DFT results

Compound, Symmetry, Functional, Volume [Å3/atom]
NbReTe4, "P-6m2, no. 187", rev-vdW-DF2, 25.9